DFT results

Formula, Symmetry, Case, Method, Density of states within about 0.4 eV of the Fermi level [states/eV per atom]
MoP2, "Cmc21, no. 36", "molybdenum-site chromium (Cr_Mo), 1 in every 12 substituted", optB86b-vdW, 0.199
Pd8SbP2, "C2/m, no. 12", "palladium-site silver (Ag_Pd) (site 3 of 3), 12.5% Ag doping", DFT (PBEsol), 0.373
InMnTi2, "P4/mmm, no. 123", "indium-site thallium (Tl_In), 1 in every 8 substituted", r2SCAN+SOC, 0.532
Ni2CoMgC, "P4/mmm, no. 123", "neutral cobalt vacancy defect (Vac_Co), simulation box of 30 atoms", DFT (PBEsol), 0.633